DFT results

FeCoB₂ in #26
functional: DFT (r2SCAN)
formation enthalpy: -0.24 eV atom⁻¹

SrYScTe₄ in #10
functional: DFT (r2SCAN)
formation enthalpy: -1.68 eV atom⁻¹

TiFeCoAl in #216
functional: DFT (r2SCAN)
formation enthalpy: -0.47 eV atom⁻¹

Ag3BO3 in R-3c
functional: r2SCAN+rVV10
formation enthalpy: -1.04 eV atom⁻¹

HfZr₂Ir₃ in #71
functional: DFT (r2SCAN)
formation enthalpy: -1.01 eV atom⁻¹

YSc4Zr in Amm2
functional: DFT (PBEsol)
formation enthalpy: 0.01 eV atom⁻¹

Sc₃O₃(BO₃) in #8
functional: DFT (r2SCAN)
formation enthalpy: -3.48 eV atom⁻¹

Sc₃CO₂ in #15
functional: DFT (r2SCAN)
formation enthalpy: -2.56 eV atom⁻¹

Ni₂IO₆ in #5
functional: r2SCAN+U
formation enthalpy: -0.72 eV atom⁻¹

InAlSe2 in I4/mcm
functional: DFT (r2SCAN)
formation enthalpy: -0.80 eV atom⁻¹

scheelite-type sodium cerium molybdate in #82
functional: r2SCAN+U
formation enthalpy: -2.52 eV atom⁻¹

Cu₃SiO₅ in #12
functional: r2SCAN+U
formation enthalpy: -1.54 eV atom⁻¹

YAlN₂ in #33
functional: DFT (r2SCAN)
formation enthalpy: -1.61 eV atom⁻¹

ZrNb₂C in #65
functional: DFT (r2SCAN)
formation enthalpy: -0.44 eV atom⁻¹

Sn₃MoO₆ in #15
functional: r2SCAN+rVV10
formation enthalpy: -1.71 eV atom⁻¹

LiBaP in #194
functional: DFT (r2SCAN)
formation enthalpy: -1.10 eV atom⁻¹

BaGe2O5 in Cmce
functional: r2SCAN+rVV10
formation enthalpy: -2.32 eV atom⁻¹

NaC₁₀NF₁₄ in #2
functional: DFT (r2SCAN)
formation enthalpy: -1.19 eV atom⁻¹

NdCoSi2 in Cmcm
functional: DFT (r2SCAN)
formation enthalpy: -0.71 eV atom⁻¹

beta-magnesium pyrovanadate
functional: DFT (r2SCAN)
formation enthalpy: -2.77 eV atom⁻¹
measured: formation enthalpy -2835.9 kJ/mol (triclinic, 298 K)

NdCoAl₄ in #51
functional: DFT (r2SCAN)
formation enthalpy: -0.51 eV atom⁻¹

CaAu₁₀Al₂ in #69
functional: DFT (r2SCAN)
formation enthalpy: -0.36 eV atom⁻¹

Ta₃Al in #63
functional: DFT (r2SCAN)
formation enthalpy: -0.19 eV atom⁻¹
measured: Ta3Al (phase not stated): formation enthalpy -37.2 kJ/mol (298 K, Knudsen effusion mass spectrometry)

LaGaTe₂ in #26
functional: r2SCAN+rVV10
formation enthalpy: -1.23 eV atom⁻¹

TbNi₂Ir₃ in #191
functional: DFT (r2SCAN)
formation enthalpy: -0.46 eV atom⁻¹

PbZrO₄ in #18, spin-paired calculation
functional: DFT (r2SCAN)
formation enthalpy: -2.32 eV atom⁻¹

GaVF6 in R-3
functional: r2SCAN+U
formation enthalpy: -3.06 eV atom⁻¹

MnFe₂Cl₈ in #12
functional: r2SCAN+U+rVV10
formation enthalpy: -1.16 eV atom⁻¹

In₃Te₂ in #166
functional: DFT (r2SCAN)
formation enthalpy: -0.21 eV atom⁻¹

AgCuSe₂ in #12
functional: r2SCAN+rVV10
formation enthalpy: -0.14 eV atom⁻¹

Sc₂Ti₂O₇ in #227
functional: DFT (r2SCAN)
formation enthalpy: -3.50 eV atom⁻¹

Hf₃MnIr₂ in #164
functional: DFT (r2SCAN)
formation enthalpy: -0.71 eV atom⁻¹